Calculated properties

## orthorhombic Zr5Ru6Al (space group Immm, No. 71), Ru(Zr)^× (site 3 of 3), vs. pure elements, 24 atoms/cell
DFT-HSE06 results
remark: doubtful: it includes the strain energy of another functional's geometry
defect formation energy: 3.42 eV

## monoclinic In7GaAs7Sb (space group Cm, No. 8), Vac(As)^× (site 4 of 5), vs. pure elements, 32 atoms/cell
DFT-r2SCAN results
defect formation energy: 2.81 eV

## monoclinic LaRhSi2 (space group P21/m, No. 11), Vac(Si)^× (6-fold site), vs. pure elements, 32 atoms/cell
DFT-PBEsol results
defect formation energy: 1.77 eV

## monoclinic InGa4NAs4 (space group Cm, No. 8), As(Ga)^× (site 4 of 4), vs. pure elements, 30 atoms/cell
AM05 results
remark: doubtful: it includes the strain energy of another functional's geometry
defect formation energy: 2.13 eV

## trigonal CdZn5S4Te2 (space group P3m1, No. 156), Vac(Zn)^× (site 5 of 5), vs. pure elements, 36 atoms/cell
DFT-HSE06 results
remark: doubtful: it includes the strain energy of another functional's geometry
defect formation energy: 4.57 eV

## Hf2TiSSe5 (space group P3m1), neutral Hf vacancy (next to 3 S and 3 Se), 36-atom cell, from the pure elements
DFT (LDA) results
remark: doubtful: it includes the strain energy of another functional's geometry
defect formation energy: 6.28 eV

## orthorhombic Ti3Pd4Al (space group Pmma, No. 51), Vac(Al)^×, vs. pure elements, 32 atoms/cell
r2SCAN+rVV10 results
remark: doubtful: it includes the strain energy of another functional's geometry
defect formation energy: 2.25 eV

## hexagonal ScHfN2 (space group P63/mmc, No. 194), B(i)^×, vs. pure elements, 32 atoms/cell
DFT-r2SCAN results
defect formation energy: 3.79 eV

## cubic ZrCo4Au (space group F-43m, No. 216), Co(Au)^×, vs. pure elements, 24 atoms/cell
AM05 results
remark: doubtful: it includes the strain energy of another functional's geometry
defect formation energy: 0.98 eV

## trigonal In8Te3Se4S (space group P3m1, No. 156), Vac(In)^× (site 4 of 8), vs. pure elements, 48 atoms/cell
PET-OMat-S+D3(BJ) (machine-learned potential) results
defect formation energy: 2.66 eV

## orthorhombic Pb6Se5Te (space group Pmmm, No. 47), Te(Se)^× (site 3 of 3), vs. pure elements, 24 atoms/cell
MS1 results
remark: doubtful: it includes the strain energy of another functional's geometry
defect formation energy: 0.28 eV

## Na4BaAs2 (space group R-3m), neutral Na vacancy (11-fold site), 28-atom cell, from the pure elements
DFT-r2SCAN results
defect formation energy: 1.15 eV